Within r2SCAN+rVV10, the reaction B-O-H* + TiCl4 → B-O-TiCl3* + HCl (next cycle's ligand exchange; following O-H* + BCl3 → O-BCl2* + HCl and then O-BCl2* + H2O → O-BCl(OH)* + HCl and then O-BCl(OH)* + H2O → O-B(OH)2* + HCl; the grafted B is bonded to one O of the surface) on α-cristobalite SiO₂(101) slab with 4.9 single Si–OH groups per square nanometer of surface (slab area 1.63 nm² per cell) is found to have a H-Cl distance at the transition state (a bond that the reaction forms) of 1.44 Å, a Ti-O distance at the transition state (a bond that the reaction forms) of 1.98 Å, a O-H distance at the transition state (a bond that the reaction breaks) of 1.38 Å, a Ti-Cl distance at the transition state (a bond that the reaction breaks) of 2.64 Å and a lower bound on the transition state's imaginary frequency of 561 cm-1.